Q: What does r2SCAN give for tetragonal CaAu2Si2 [#129]?
A: The unscreened plasma energy of free electrons is 5.47 eV, the least unscreened plasma energy over polarisations is 4.98 eV, the lowest plasmon is 13.98 eV, the plasmonic quality −ε1/ε2 at 633 nm is 0.57, the sunlight absorbed by an opaque piece is 38 % and the daylight through a 10 nm film is 39 %.